DFT results

Q: What does r2SCAN on HSE06 geometries give for Cr on In's site in bixbyite In2O3 (Ia-3) (charge +2, spin 1/2, on the In site with 6 O at a mean 2.19 Å, about C2 symmetry, nucleus: In with 6 O at 2.16 to 2.33 Å, 3.73 Å from the atom with the most spin, mean of 2 alike) (remark: the isotropic part lacks core polarization)?
A: The isotropic ¹¹⁵In hyperfine coupling a is 16.4 MHz and the axial ¹¹⁵In hyperfine coupling b (A∥ = a + 2b) is 0.72 MHz.

Task: estimate the HSE06 hybrid DFT result for C substituting for P complexed with C substituting for P (C_P–C_P) in ZB InP (charge +1, spin 1/2, about Cs symmetry, nucleus: In with 3 P at 2.55 to 2.60 Å, with the most spin, mean of 2 alike) (remark: this charge is never the stable one; the isotropic part lacks core polarization).
Answer: isotropic ¹¹⁵In hyperfine coupling a 985 MHz and axial ¹¹⁵In hyperfine coupling b (A∥ = a + 2b) 51.2 MHz

Q: What does PBEsol on HSE06 geometries give for antisite Zn on the Ga sublattice complexed with an O vacancy (Zn_Ga–V_O) in InGaZnO4 (P2/m) (Ga and Zn ordered in rows, charge 0, spin 1/2, on the O site with 2 Ga and 2 Zn at a mean 1.99 Å, about Cs symmetry, nucleus: In with 6 O at 2.15 to 2.21 Å, 3.57 Å from the atom with the most spin, mean of 2 alike) (remark: this charge is never the stable one; the isotropic part lacks core polarization)?
A: The isotropic ¹¹⁵In hyperfine coupling a is 98.7 MHz and the axial ¹¹⁵In hyperfine coupling b (A∥ = a + 2b) is 0.88 MHz.